Relaxed structures from a DFT study of H on As's site in Ga7AlAs8 (F-43m)

They can include metastable forms and reference structures, such as a clean host or a free molecule. Learned potentials proposed many of the starting structures, and made any amorphous part.

A periodic cell (Al8As63Ga56H), relaxed in r2SCAN:
128
Lattice="-11.3396 0 11.3396 0 11.3396 11.3396 -11.3396 11.3396 0" pbc="T T T"
As -1.42 1.425 1.405
As -4.263 4.242 1.438
As -7.093 7.083 1.435
As -9.917 9.923 1.402
Ga -5.683 2.828 2.854
Ga -2.862 5.621 2.908
Ga -8.511 5.666 2.852
Ga -5.69 8.484 2.884
As -12.757 9.928 4.248
As -9.878 12.794 4.16
As -4.251 1.408 4.251
As -1.408 4.222 4.277
As -7.091 4.254 4.275
As -9.933 7.099 4.252
As -4.276 7.063 4.302
As -7.107 9.932 4.266
Al -11.29 11.406 5.577
Ga -8.493 2.849 5.712
Ga -11.348 5.707 5.694
Al -5.698 5.659 5.722
Ga -8.535 8.515 5.689
Ga -2.85 8.494 5.693
Ga -16.984 11.33 5.69
Ga -5.677 11.348 5.673
Ga -14.177 14.151 5.685
Ga -11.338 17.003 5.675
As -9.956 9.984 7.048
As -12.722 12.734 7.04
As -7.07 1.402 7.106
As -4.253 4.228 7.102
As -9.944 4.271 7.106
As -12.803 7.129 7.078
As -7.123 7.1 7.112
As -1.416 7.08 7.096
As -15.559 9.894 7.074
As -4.266 9.928 7.096
As -7.091 12.777 7.083
As -9.907 15.588 7.084
Ga -11.778 8.969 8.416
Ga -13.726 10.924 8.419
Ga -11.356 2.848 8.524
Ga -14.185 5.693 8.513
Ga -8.612 5.763 8.537
Ga -16.974 8.502 8.515
Ga -5.687 8.514 8.512
Ga -19.833 11.325 8.52
Ga -8.496 11.323 8.476
Ga -2.845 11.345 8.512
Ga -16.922 14.081 8.539
Ga -11.373 14.183 8.465
Ga -14.179 17 8.505
Ga -11.337 19.842 8.509
As -10.166 7.301 9.816
As -15.385 12.536 9.825
As -9.917 1.422 9.917
As -12.764 4.279 9.933
As -7.097 4.256 9.88
As -4.261 7.086 9.915
As -18.399 9.917 9.929
As -7.105 9.93 9.931
As -1.419 9.925 9.92
As -9.923 12.768 9.888
As -4.262 12.768 9.925
As -12.753 15.587 9.92
As -7.074 15.606 9.934
As -9.913 18.423 9.921
As -15.541 7.13 9.972
H -13.05 9.425 10.803
Ga -11.336 0.009 11.332
Ga -14.178 2.849 11.339
Ga -8.488 2.849 11.323
Al -11.353 5.746 11.315
Ga -5.692 5.659 11.315
Ga -19.831 8.504 11.336
Ga -8.576 8.479 11.263
Ga -2.844 8.507 11.331
Al -16.931 11.329 11.305
Al -5.68 11.351 11.336
Ga -14.198 14.121 11.259
Al -11.341 17.015 11.332
Ga -16.988 5.691 11.36
Ga -8.496 14.193 11.36
Ga -14.126 8.495 11.484
Ga -11.101 11.578 11.627
As -9.928 4.29 12.698
As -7.129 7.092 12.708
As -4.262 9.932 12.74
As -18.38 12.752 12.698
As -15.593 15.558 12.704
As -12.757 18.43 12.742
As -15.624 9.898 12.808
As -9.906 9.871 12.813
As -7.099 12.75 12.771
As -12.804 12.785 12.808
As -9.936 15.599 12.765
As -12.78 7.01 12.853
Ga -11.333 2.87 14.126
Ga -5.697 8.502 14.125
Ga -19.804 11.346 14.121
Ga -14.182 16.988 14.124
Ga -8.513 5.667 14.151
Ga -11.382 8.471 14.223
Ga -14.198 11.299 14.214
Ga -8.489 11.343 14.228
Ga -2.83 11.336 14.165
Ga -17.007 14.17 14.151
Ga -11.329 14.2 14.226
Ga -11.347 19.858 14.165
As -15.623 18.401 15.517
As -9.909 7.079 15.605
As -12.759 9.92 15.635
As -7.07 9.906 15.609
As -15.596 12.766 15.598
As -9.919 12.763 15.633
As -18.42 15.598 15.568
As -12.774 15.619 15.61
Ga -14.227 19.808 16.941
Al -11.342 11.347 17.041
Ga -19.838 14.183 16.978
Ga -14.186 14.185 17.025
Al -17.011 17.016 16.987
Ga -19.834 19.836 17.029
As -9.919 9.919 18.435
As -12.767 12.766 18.441
As -15.602 15.617 18.427
As -18.401 18.424 18.437
Ga -17.006 14.188 19.84
Ga -19.834 17.012 19.842

A periodic cell (Al8As63Ga56H, charge -2), relaxed in r2SCAN:
128
Lattice="-11.3396 0 11.3396 0 11.3396 11.3396 -11.3396 11.3396 0" pbc="T T T"
Ga -8.502 8.504 0.012
Ga -11.339 11.34 0.015
As -1.428 1.414 1.429
As -4.267 4.251 1.44
As -7.096 7.091 1.45
As -9.924 9.918 1.434
Ga -5.684 2.838 2.858
Ga -8.532 5.708 2.899
Ga -2.835 5.655 2.865
Ga -11.36 8.52 2.875
Ga -14.174 11.327 2.862
As -9.903 12.742 4.23
As -4.264 1.421 4.267
As -1.413 4.234 4.256
As -7.1 4.268 4.283
As -9.942 7.136 4.325
As -4.263 7.079 4.273
As -12.763 9.935 4.297
As -7.078 9.904 4.262
Ga -8.535 2.876 5.714
Al -5.707 5.699 5.713
Ga -2.838 8.503 5.678
Al -11.25 11.314 5.704
Ga -14.172 14.181 5.681
Ga -11.332 16.993 5.667
Ga -11.393 5.813 5.822
Ga -8.59 8.615 5.786
As -15.671 9.923 7.024
As -12.72 12.778 7.028
As -7.103 1.43 7.099
As -9.947 4.307 7.138
As -4.263 4.259 7.091
As -7.138 7.111 7.118
As -1.413 7.077 7.088
As -4.259 9.921 7.097
As -7.078 12.744 7.086
As -9.91 15.575 7.079
As -12.804 7.285 7.286
As -10.103 9.854 7.262
Ga -14.016 11.176 8.358
Ga -8.551 11.295 8.433
Ga -11.362 2.86 8.53
Ga -5.701 8.516 8.522
Ga -19.844 11.333 8.518
Ga -2.842 11.343 8.513
Ga -16.966 14.135 8.526
Ga -11.339 14.164 8.503
Ga -5.672 14.164 8.5
Ga -14.177 17.003 8.514
Ga -8.504 16.999 8.499
Ga -11.338 19.838 8.511
Ga -8.595 5.772 8.613
Ga -12.758 9.218 9.236
As -15.479 12.64 9.846
As -9.928 1.417 9.929
As -7.085 4.25 9.909
As -12.772 4.281 9.944
As -15.656 7.027 9.941
As -4.259 7.088 9.926
As -10.109 7.251 9.861
As -18.419 9.912 9.928
As -7.12 9.932 9.931
As -1.419 9.919 9.931
As -9.853 12.805 9.909
As -4.263 12.755 9.939
As -12.748 15.591 9.927
As -7.092 15.585 9.927
As -9.917 18.42 9.929
H -11.864 10.412 10.337
Ga -14.002 8.354 11.2
Ga -14.176 2.846 11.345
Al -11.262 5.691 11.321
Ga -8.557 8.437 11.292
Al -16.924 11.297 11.309
Al -5.693 11.332 11.341
Ga -14.158 14.118 11.301
Ga -19.808 14.154 11.341
Ga -17.006 16.986 11.342
Ga -11.168 11.402 11.392
Ga -8.497 14.202 11.36
Al -11.338 17.011 11.351
Ga -5.709 16.991 11.363
Ga -14.182 19.839 11.353
As -9.904 4.222 12.745
As -7.09 7.076 12.741
As -15.477 9.838 12.653
As -18.37 12.713 12.722
As -15.562 15.557 12.734
As -12.73 7.008 12.796
As -9.878 9.901 12.795
As -4.261 9.929 12.763
As -12.719 12.747 12.755
As -7.094 12.761 12.773
As -9.918 15.619 12.789
As -12.751 18.429 12.767
Ga -14.158 11.293 14.127
Ga -16.961 8.522 14.151
Ga -11.349 8.49 14.172
Ga -5.68 8.49 14.16
Ga -19.804 11.332 14.168
Ga -8.513 11.345 14.197
Ga -22.66 14.164 14.171
Ga -16.99 14.151 14.156
Ga -11.345 14.208 14.213
Ga -19.834 16.987 14.157
Ga -14.173 16.994 14.173
As -9.918 7.07 15.585
As -12.751 9.915 15.6
As -7.106 9.911 15.58
As -15.559 12.732 15.563
As -9.928 12.773 15.622
As -18.413 15.573 15.574
As -15.608 18.407 15.57
As -12.741 15.655 15.659
Ga -17 11.342 16.993
Al -11.343 11.338 17.021
Ga -5.721 11.344 16.989
Ga -19.827 14.153 16.991
Ga -14.17 14.17 17
Al -17.007 16.989 16.995
Ga -19.848 19.827 17.008
Ga -14.21 19.81 17.023
As -9.92 9.915 18.431
As -12.756 12.758 18.437
As -15.6 15.57 18.416
As -18.425 18.407 18.417
Ga -14.206 17.022 19.82
Ga -17.011 19.828 19.839

A periodic cell (Al8As63Ga56H, charge -2), relaxed in r2SCAN:
128
Lattice="-11.3396 0 11.3396 0 11.3396 11.3396 -11.3396 11.3396 0" pbc="T T T"
As -1.42 1.427 1.424
As -4.237 4.262 1.438
As -7.086 7.076 1.431
As -9.928 9.916 1.416
Ga -5.618 2.826 2.886
Ga -8.493 5.652 2.85
Ga -11.343 8.503 2.85
Ga -5.683 8.513 2.856
Ga -14.153 11.323 2.864
As -1.444 4.279 4.248
As -7.107 9.939 4.247
As -9.945 12.796 4.212
As -4.2 1.406 4.312
As -7.06 4.249 4.281
As -9.912 7.077 4.258
As -4.256 7.093 4.267
As -12.74 9.912 4.288
Ga -8.456 2.826 5.721
Al -5.636 5.651 5.707
Ga -8.497 8.514 5.673
Al -11.351 11.426 5.683
Ga -16.887 11.31 5.795
Ga -14.072 14.098 5.776
As -12.751 7.042 7.039
As -9.893 9.976 7.023
As -7.033 1.405 7.141
As -4.23 4.211 7.113
As -9.904 4.261 7.103
As -7.076 7.094 7.09
As -1.418 7.079 7.096
As -4.253 9.934 7.087
As -7.091 12.77 7.079
As -9.949 15.568 7.092
As -15.48 9.844 7.208
As -12.82 12.562 7.242
Ga -11.578 8.799 8.367
Ga -11.344 2.856 8.514
Ga -8.561 5.761 8.531
Ga -5.664 8.512 8.515
Ga -19.822 11.324 8.527
Ga -8.504 11.345 8.504
Ga -11.384 14.091 8.462
Ga -14.156 16.973 8.524
Ga -8.532 16.978 8.502
Ga -11.334 19.835 8.511
Ga -16.909 14.098 8.607
Ga -13.665 10.092 9.039
As -10.062 7.274 9.829
As -9.92 1.428 9.92
As -12.758 4.29 9.924
As -7.096 4.279 9.901
As -15.642 7.045 9.929
As -4.242 7.08 9.924
As -18.401 9.913 9.94
As -7.077 9.937 9.93
As -1.413 9.924 9.928
As -15.444 12.556 9.862
As -9.905 12.76 9.939
As -4.249 12.771 9.925
As -12.747 15.543 9.936
As -7.1 15.573 9.93
As -9.923 18.411 9.935
H -12.034 10.31 10.558
Ga -14.336 8.799 11.118
Ga -11.336 0.015 11.345
Ga -14.165 2.856 11.339
Ga -8.537 2.902 11.332
Ga -5.676 5.667 11.343
Al -11.391 5.819 11.295
Ga -19.834 8.503 11.338
Ga -8.543 8.524 11.318
Al -5.658 11.35 11.35
Al -17.009 11.426 11.333
Ga -14.221 14.089 11.293
Al -11.342 16.978 11.339
Ga -5.685 16.98 11.35
Ga -14.168 19.836 11.348
Ga -11.239 11.351 11.428
Ga -8.491 14.151 11.357
As -12.858 7.276 12.621
As -9.983 4.347 12.702
As -7.105 7.105 12.734
As -18.477 12.796 12.74
As -15.588 15.565 12.732
As -4.242 9.927 12.761
As -15.677 9.975 12.799
As -9.833 9.955 12.846
As -12.743 12.749 12.763
As -7.047 12.764 12.795
As -9.912 15.576 12.767
As -12.746 18.411 12.759
Ga -11.351 2.901 14.15
Ga -14.15 5.762 14.123
Ga -11.366 8.525 14.133
Ga -8.527 5.691 14.154
Ga -5.674 8.504 14.167
Ga -14.178 11.341 14.171
Ga -19.865 11.365 14.162
Ga -11.324 14.143 14.18
Ga -17.03 14.185 14.158
Ga -14.18 16.979 14.15
Ga -8.416 11.343 14.264
As -9.949 7.107 15.573
As -12.753 9.938 15.601
As -15.601 12.77 15.583
As -9.885 12.764 15.631
As -18.448 15.604 15.575
As -12.75 15.569 15.574
As -15.603 18.397 15.552
As -7 9.925 15.679
Ga -11.338 5.666 17.002
Ga -14.167 8.511 17.015
Ga -8.516 8.506 17.003
Ga -17.016 11.351 17.001
Al -11.332 11.35 17.019
Ga -19.863 14.183 16.993
Ga -14.185 14.183 17.004
Al -17.032 17.017 16.989
Ga -11.334 16.977 16.994
Ga -14.207 19.793 16.997
As -9.923 9.927 18.436
As -12.758 12.771 18.428
As -15.61 15.606 18.409
As -18.475 18.397 18.416
Ga -14.171 11.349 19.849
Ga -17.01 14.183 19.835
Ga -14.19 17.023 19.828
Ga -17.032 19.791 19.814

A periodic cell (Al4As31Ga28H, charge -2), relaxed in r2SCAN with forces of up to 0.17 eV/Å left:
64
Lattice="0 11.3396 0 -11.3396 0 0 0 0 11.3396" pbc="T T T"
Ga -2.897 8.376 0.034
As -1.316 1.284 1.274
As -7.031 1.397 1.38
As -4.186 4.189 1.358
As -9.9 4.251 1.401
As -7.049 7.044 1.41
As -1.378 7.054 1.406
As -9.828 9.886 1.44
As -4.246 9.889 1.413
Ga -11.309 2.773 2.762
Ga -5.632 2.827 2.801
Ga -2.802 5.642 2.791
Ga -8.502 5.675 2.84
Ga -11.325 8.514 2.829
Ga -5.669 8.48 2.844
Ga -8.45 11.336 2.831
Ga -2.768 11.319 2.777
As -9.89 1.411 4.23
As -4.214 1.398 4.206
As -7.068 4.243 4.232
As -1.376 4.247 4.202
As -4.244 7.036 4.222
As -9.938 7.085 4.277
As -7.109 9.887 4.281
As -1.407 9.912 4.261
Ga -2.824 2.876 5.607
Ga -5.663 11.333 5.626
Al -11.293 0.008 5.666
Ga -8.502 2.854 5.666
Al -5.681 5.669 5.669
Ga -0.064 5.739 5.738
Ga -2.812 8.415 5.669
Ga -8.594 8.531 5.758
As -1.396 1.484 6.991
As -4.271 9.885 7.004
As -7.057 1.419 7.056
As -9.916 4.292 7.085
As -4.241 4.253 7.065
As -7.11 7.084 7.096
As -1.333 7.265 7.221
As -10.07 9.92 7.226
Ga -2.625 11.145 8.319
Ga -8.506 0.008 8.446
Ga -2.775 5.712 8.416
Ga -11.32 2.842 8.484
Ga -5.588 2.77 8.487
Ga -5.667 8.507 8.494
Ga -8.567 5.738 8.572
Ga -0.642 9.837 9.138
As -4.112 1.273 9.833
As -10.044 7.243 9.848
As -9.85 1.462 9.907
As -7.049 4.226 9.882
As -1.387 4.277 9.894
As -4.276 7.021 9.894
As -7.096 9.912 9.91
H -1.986 9.21 10.353
Ga -11.171 11.115 11.14
Ga -2.756 2.754 11.257
Ga -8.451 2.853 11.329
Ga -5.65 5.609 11.321
Al -11.254 5.704 11.281
Ga -8.504 8.412 11.313
Al -5.618 11.306 11.282

A periodic cell (Al8As63Ga56H, charge -2), relaxed in r2SCAN:
128
Lattice="-11.3396 0 11.3396 0 11.3396 11.3396 -11.3396 11.3396 0" pbc="T T T"
Ga -0.004 0.004 0.007
As -1.428 1.424 1.422
As -4.269 4.256 1.432
As -7.118 7.08 1.445
As -9.929 9.92 1.426
Ga -5.688 2.839 2.85
Ga -8.554 5.691 2.89
Ga -2.849 5.674 2.855
Ga -11.362 8.522 2.868
Ga -5.712 8.508 2.875
Ga -14.173 11.334 2.854
As -1.421 4.264 4.239
As -9.912 12.771 4.222
As -4.264 1.426 4.26
As -7.108 4.265 4.275
As -9.977 7.105 4.319
As -4.284 7.08 4.281
As -12.77 9.934 4.289
As -7.157 9.905 4.316
Ga -8.537 2.861 5.699
Ga -2.852 2.88 5.654
Al -5.725 5.694 5.714
Ga -2.844 8.503 5.673
Al -11.314 11.382 5.672
Ga -11.449 5.749 5.78
Ga -8.652 8.554 5.817
As -15.625 9.892 7.029
As -12.762 12.828 7.018
As -7.098 1.416 7.087
As -9.95 4.293 7.113
As -4.28 4.264 7.096
As -7.154 7.103 7.134
As -1.418 7.078 7.084
As -4.263 9.921 7.093
As -7.062 12.77 7.074
As -9.91 15.592 7.072
As -12.691 7.28 7.263
As -10.105 9.985 7.26
Ga -14.136 5.717 8.437
Ga -14 11.16 8.356
Ga -11.359 2.861 8.519
Ga -5.709 8.523 8.523
Ga -2.844 11.346 8.507
Ga -8.516 11.374 8.475
Ga -16.976 14.121 8.525
Ga -11.33 14.172 8.49
Ga -14.18 17.001 8.512
Ga -11.342 19.839 8.505
Ga -8.618 5.753 8.612
Ga -12.017 9.879 9.176
As -15.479 12.627 9.835
As -9.931 1.42 9.923
As -7.092 4.245 9.905
As -12.769 4.287 9.932
As -15.64 7.024 9.912
As -4.264 7.089 9.919
As -10.098 7.276 9.855
As -18.428 9.915 9.923
As -7.123 9.935 9.938
As -1.424 9.921 9.925
As -9.87 12.819 9.93
As -4.261 12.763 9.932
As -12.754 15.579 9.919
As -7.086 15.596 9.922
As -9.926 18.415 9.922
H -13.255 9.082 10.37
Ga -11.201 11.146 11.167
Ga -14.175 2.855 11.336
Al -11.281 5.721 11.294
Ga -8.541 8.422 11.316
Al -16.958 11.321 11.3
Al -5.688 11.337 11.337
Ga -14.141 14.078 11.3
Ga -19.828 14.169 11.34
Ga -16.996 16.97 11.334
Al -11.349 17.002 11.342
Ga -14.183 19.837 11.348
Ga -8.513 19.841 11.343
Ga -14.24 8.348 11.393
Ga -8.497 14.211 11.356
Ga -5.702 17.001 11.352
As -12.673 12.627 12.64
As -9.919 4.257 12.733
As -7.062 7.066 12.742
As -18.394 12.727 12.726
As -15.554 15.533 12.717
As -12.748 7.033 12.788
As -15.601 9.881 12.757
As -9.863 9.893 12.79
As -4.257 9.931 12.758
As -7.093 12.764 12.763
As -9.938 15.602 12.78
As -12.754 18.426 12.763
Ga -14.141 11.318 14.119
Ga -11.36 14.12 14.142
Ga -11.33 2.851 14.155
Ga -11.34 8.504 14.164
Ga -19.829 11.341 14.168
Ga -8.499 11.334 14.191
Ga -16.992 14.153 14.153
Ga -19.829 16.997 14.153
Ga -14.172 16.973 14.159
Ga -16.999 19.824 14.165
As -9.915 7.08 15.578
As -12.759 9.915 15.593
As -7.082 9.908 15.584
As -15.57 12.725 15.559
As -9.926 12.754 15.604
As -18.409 15.582 15.569
As -12.744 15.584 15.595
As -15.583 18.401 15.567
Ga -11.331 5.668 16.998
Ga -17.01 11.336 16.992
Al -11.348 11.338 17.012
Ga -5.687 11.329 17.004
Ga -19.827 14.172 16.988
Ga -14.18 14.168 16.992
Al -16.996 16.996 16.99
Ga -19.84 19.833 17.003
Ga -14.157 19.761 17.039
As -9.925 9.916 18.422
As -12.76 12.758 18.43
As -15.58 15.594 18.416
As -18.415 18.416 18.413
Ga -16.995 14.188 19.834
Ga -19.838 17.01 19.833
Ga -17.006 19.841 19.84
Ga -19.85 22.674 19.849

A periodic cell (Al4As31Ga28H, charge -1, atomic moments summing to 0.6 μB), relaxed in r2SCAN with forces of up to 0.10 eV/Å left:
64
Lattice="0 11.3396 0 -11.3396 0 0 0 0 11.3396" pbc="T T T"
Ga -5.66 5.622 0.004
Ga -8.442 8.451 0.034
Al -5.691 11.331 0.013
As -1.344 1.228 1.226
As -7.097 1.423 1.422
As -9.938 4.25 1.404
As -4.214 4.222 1.415
As -1.437 7.144 1.351
As -9.898 9.893 1.377
As -4.3 9.913 1.442
As -7.04 7.043 1.455
Ga -8.514 0.001 2.826
Ga -5.658 2.833 2.831
Ga -0.004 2.759 2.758
Ga -8.514 5.657 2.838
Ga -2.809 5.694 2.808
Ga -0.001 8.512 2.806
Ga -2.811 11.332 2.777
Ga -5.656 8.492 2.877
As -4.219 1.415 4.227
As -7.081 4.251 4.249
As -1.399 4.259 4.235
As -1.415 9.922 4.244
As -9.941 1.401 4.251
As -9.937 7.091 4.25
As -4.22 7.075 4.281
As -7.091 9.919 4.265
Ga -5.629 0.004 5.662
Al -0.016 0.002 5.689
Ga -8.512 2.839 5.652
Ga -2.81 2.833 5.668
Al -5.658 5.66 5.671
Ga -0.012 5.742 5.738
Ga -8.518 8.505 5.676
Ga -2.808 8.508 5.712
As -7.045 1.444 7.054
As -1.452 1.377 7.124
As -9.93 4.256 7.086
As -4.218 4.271 7.085
As -7.093 7.076 7.072
As -9.911 9.949 7.093
As -4.237 9.917 7.114
As -1.35 7.272 7.265
Ga -8.458 0.029 8.457
Ga -5.627 2.836 8.496
Ga -0.005 2.816 8.489
Ga -8.514 5.68 8.5
Ga -2.807 5.717 8.506
Ga -5.68 8.493 8.496
Ga -2.727 11.179 8.679
Ga -11.299 8.929 8.892
As -9.9 1.404 9.885
As -4.255 1.38 9.936
As -7.092 4.235 9.917
As -1.417 4.245 9.919
As -4.297 7.055 9.924
As -7.089 9.917 9.917
As -9.908 7.108 9.952
H -2.49 9.695 10.145
Ga -11.3 10.97 10.916
Ga -8.516 2.827 11.335
Ga -2.809 2.775 11.33
Al -0.009 5.683 11.327
Ga -2.909 8.571 11.267

A periodic cell (Al8As63Ga56H, charge -1, atomic moments summing to 0.6 μB), relaxed in r2SCAN:
128
Lattice="-11.3396 0 11.3396 0 11.3396 11.3396 -11.3396 11.3396 0" pbc="T T T"
Ga -0.006 0.004 0.006
As -1.42 1.422 1.426
As -4.262 4.249 1.421
As -7.135 7.063 1.44
As -9.934 9.922 1.426
Ga -5.672 2.825 2.847
Ga -8.518 11.349 2.843
Ga -11.358 8.514 2.853
Ga -5.723 8.484 2.868
Ga -14.167 11.331 2.852
As -1.436 4.269 4.231
As -4.255 1.406 4.268
As -7.095 4.247 4.263
As -9.948 7.094 4.282
As -4.261 7.08 4.254
As -12.752 9.929 4.288
As -7.116 9.929 4.279
As -9.928 12.775 4.253
Al -5.672 5.663 5.677
Ga -14.143 8.5 5.749
Ga -8.533 8.507 5.711
Ga -17.012 11.326 5.692
Al -11.336 11.371 5.69
Ga -14.164 14.161 5.685
Ga -11.369 5.75 5.769
As -7.015 12.792 7.05
As -7.107 1.414 7.089
As -4.259 4.239 7.09
As -9.934 4.266 7.105
As -7.083 7.089 7.094
As -1.418 7.075 7.08
As -15.6 9.916 7.121
As -4.242 9.92 7.08
As -9.907 9.977 7.114
As -12.783 12.719 7.121
As -9.929 15.585 7.07
As -12.671 7.29 7.304
Ga -11.353 2.844 8.518
Ga -14.147 5.735 8.513
Ga -8.513 5.691 8.517
Ga -5.661 8.508 8.512
Ga -0.003 8.498 8.499
Ga -8.431 11.388 8.461
Ga -17.007 14.149 8.513
Ga -11.334 14.146 8.484
Ga -14.166 16.986 8.507
Ga -8.518 16.999 8.495
Ga -14.101 11.177 8.654
Ga -11.285 8.958 8.92
As -9.93 1.421 9.927
As -12.755 4.277 9.932
As -7.087 4.253 9.927
As -15.68 7.031 9.928
As -9.909 7.134 9.941
As -4.24 7.076 9.921
As -18.443 9.916 9.93
As -7.073 9.926 9.924
As -1.416 9.919 9.924
As -15.595 12.713 9.927
As -9.903 12.724 9.883
As -4.241 12.762 9.921
As -12.751 15.561 9.921
As -7.115 15.562 9.913
As -9.933 18.415 9.921
H -13.875 9.66 10.125
Ga -11.305 10.921 10.895
Ga -14.169 2.846 11.338
Ga -8.522 2.856 11.347
Al -11.35 5.726 11.332
Ga -14.335 8.573 11.261
Al -5.659 11.34 11.336
Ga -14.146 14.096 11.337
Ga -8.529 14.137 11.336
Ga -16.974 16.977 11.345
Al -11.354 16.997 11.332
Ga -14.171 19.838 11.347
Ga -8.521 19.839 11.342
Ga -8.449 8.472 11.381
Al -17.044 11.352 11.353
Ga -5.728 16.971 11.357
As -12.683 12.54 12.553
As -9.943 4.288 12.747
As -12.812 7.176 12.668
As -9.906 9.914 12.717
As -9.949 15.564 12.745
As -7.022 7.061 12.782
As -15.682 9.917 12.796
As -4.244 9.925 12.761
As -7.081 12.75 12.755
As -18.451 12.774 12.764
As -15.547 15.556 12.756
As -12.754 18.419 12.764
Ga -14.173 5.712 14.131
Ga -11.342 8.512 14.123
Ga -14.149 11.319 14.105
Ga -11.368 14.071 14.088
Ga -11.339 2.856 14.17
Ga -8.507 11.323 14.158
Ga -16.998 14.172 14.169
Ga -19.831 17.007 14.17
Ga -14.158 16.992 14.193
Ga -8.553 16.98 14.198
Ga -16.971 19.838 14.205
As -9.936 7.088 15.561
As -12.753 9.917 15.572
As -7.084 9.916 15.591
As -9.931 12.739 15.577
As -15.546 12.753 15.553
As -18.404 15.6 15.589
As -12.718 15.586 15.596
As -15.546 18.428 15.625
Ga -11.34 5.668 16.988
Ga -14.167 8.502 16.996
Ga -8.52 8.5 16.99
Ga -16.971 11.345 16.976
Al -11.35 11.335 16.998
Ga -19.827 14.184 16.997
Ga -14.165 14.189 16.997
Ga -8.53 14.175 17.005
Al -16.997 17.021 17.01
As -9.935 9.919 18.416
As -12.755 12.762 18.421
As -15.552 15.632 18.423
As -18.451 18.417 18.41
Ga -14.167 11.343 19.84
Ga -8.518 11.329 19.848
Ga -16.969 14.207 19.836
Ga -17.039 19.827 19.836

A periodic cell (Al8As63Ga56H, charge +1, atomic moments summing to 0.5 μB), relaxed in r2SCAN with forces of up to 0.17 eV/Å left:
128
Lattice="-11.3396 0 11.3396 0 11.3396 11.3396 -11.3396 11.3396 0" pbc="T T T"
Ga 0 0.003 0.001
Ga -8.501 8.505 0.004
As -1.415 1.423 1.418
As -4.254 4.252 1.422
As -7.089 7.088 1.425
As -9.918 9.928 1.417
Ga -5.676 2.842 2.839
Ga -8.503 5.666 2.839
Ga -8.505 11.344 2.838
As -1.41 4.266 4.247
As -12.749 9.933 4.233
As -7.072 9.933 4.25
As -4.251 1.419 4.251
As -7.083 4.26 4.262
As -9.922 7.092 4.255
As -4.248 7.09 4.263
As -9.914 12.765 4.262
Ga -14.155 8.524 5.637
Al -11.347 11.34 5.647
Ga -2.848 2.864 5.652
Al -5.669 5.679 5.671
Ga -8.481 8.496 5.658
As -7.095 1.417 7.089
As -9.923 4.248 7.089
As -4.254 4.264 7.093
As -12.791 7.084 7.096
As -7.081 7.091 7.099
As -1.411 7.094 7.088
As -15.616 9.886 7.077
As -4.243 9.927 7.087
As -9.894 9.976 7.086
As -12.712 12.794 7.084
As -7.063 12.77 7.08
As -9.911 15.609 7.08
Ga -11.101 8.296 8.316
Ga -14.422 11.597 8.274
Ga -5.687 2.852 8.494
Ga -8.488 5.651 8.498
Ga -2.825 5.677 8.505
Ga -5.656 8.512 8.507
Ga -8.457 11.375 8.529
Ga -11.301 14.214 8.534
As -9.921 1.415 9.924
As -12.749 4.249 9.928
As -7.082 4.253 9.945
As -15.609 7.067 9.937
As -4.245 7.09 9.923
As -18.43 9.927 9.927
As -7.062 9.931 9.93
As -1.412 9.927 9.923
As -9.892 12.777 9.921
As -4.242 12.764 9.922
As -12.743 15.614 9.929
As -7.079 15.598 9.921
As -9.915 18.436 9.921
As -9.888 7.071 9.984
As -15.607 12.789 9.981
H -13.285 9.387 10.266
Ga -11.368 11.293 11.223
Ga -14.174 2.841 11.343
Ga -14.169 8.509 11.283
Ga -2.829 8.512 11.338
Al -5.659 11.36 11.341
Ga -19.85 14.167 11.35
Ga -8.489 14.194 11.349
Ga -16.993 17.019 11.346
Al -11.327 17.029 11.343
Al -11.366 5.664 11.367
Ga -8.476 8.545 11.371
Al -17.021 11.316 11.364
Ga -14.124 14.197 11.369
Ga -5.68 17.003 11.352
As -12.775 7.105 12.747
As -15.574 9.91 12.743
As -9.942 9.937 12.739
As -4.251 9.929 12.747
As -12.732 12.726 12.735
As -9.92 4.257 12.761
As -7.077 7.088 12.765
As -18.423 12.76 12.765
As -7.082 12.762 12.757
As -15.583 15.594 12.762
As -9.922 15.602 12.754
As -12.755 18.432 12.755
Ga -14.18 5.682 14.171
Ga -16.995 8.499 14.17
Ga -11.341 8.51 14.162
Ga -5.658 8.515 14.173
Ga -14.163 11.333 14.163
Ga -8.515 11.348 14.161
Ga -2.84 11.347 14.16
Ga -22.674 14.175 14.177
Ga -17.002 14.176 14.181
Ga -11.328 14.164 14.159
Ga -19.839 17.009 14.181
Ga -14.165 17.017 14.176
Ga -11.332 19.844 14.163
As -9.922 7.095 15.583
As -12.747 9.926 15.591
As -7.094 9.921 15.581
As -15.576 12.755 15.582
As -9.923 12.755 15.591
As -18.413 15.6 15.595
As -12.753 15.588 15.586
As -15.586 18.432 15.594
Ga -11.335 5.684 17.009
Ga -14.165 8.512 17.007
Ga -8.51 8.513 17.008
Ga -16.99 11.348 17.008
Al -11.341 11.345 17.007
Ga -5.695 11.351 16.987
Ga -19.83 14.186 17.012
Ga -14.166 14.173 17.009
Ga -8.505 14.176 16.999
Al -17.004 17.022 17.012
Ga -11.33 16.998 16.999
As -9.928 9.927 18.421
As -12.754 12.757 18.428
As -15.587 15.595 18.413
As -18.43 18.433 18.418
Ga -11.334 8.511 19.846
Ga -14.169 11.345 19.847
Ga -8.512 11.333 19.843
Ga -16.992 14.188 19.848
Ga -11.341 14.169 19.847
Ga -19.835 17.02 19.849
Ga -14.197 16.984 19.873
Ga -17.033 19.819 19.875
